With DFT (r2SCAN), we obtain for rock-salt BaPo a G of 16 GPa and a Young's modulus of 41 GPa.